Calculated properties

CsCrVCl$_6$ [P3m1] | r2SCAN+rVV10 | net moment 0.00 μB/atom
Tl3(CO3)F [P63/m] | r2SCAN | net moment 0.00 μB/atom
Li4AuCl5 [P2/c] | r2SCANh | net moment 0.00 μB/atom
Tl$_3$B$_3$S$_{10}$ [P$\bar{1}$] | r2SCAN | net moment 0.00 μB/atom
Ba2HfGeO6 [Fm-3m] | HSE06 | net moment 0.00 μB/atom
OsO$_2$ [I4/m] | r2SCAN | net moment 0.00 μB/atom
Pb$_3$IF$_5$ [Pmn2$_1$] | PBE | net moment 0.00 μB/atom
LuY2O4Br [P4/mmm] | HSE06 | net moment 0.00 μB/atom
FrRa$_2$SbBr$_2$ [P$\bar{3}$m1] | r2SCAN+rVV10 | net moment 0.00 μB/atom
C15 LuRh$_2$ | r2SCAN | net moment 0.00 μB/atom
SrPd2Cd [Pnma] | r2SCAN | net moment 0.00 μB/atom
RbMn$_2$AsS [I4mm] | HSE06 | net moment 0.00 μB/atom